tetragonal AgCu<sub>9</sub> (space group P4/mmm, No. 123) by HSEsol → density of states within about 0.2 eV of the Fermi energy 0.235 states/eV per atom
monoclinic Hf<sub>3</sub>S<sub>4</sub>SeTe (space group Cm, No. 8), Sb<sub>Se</sub> defect, 1 of 4 replaced by HSE06+D3(BJ) → computed gap between the highest occupied and lowest unoccupied levels 0.000 eV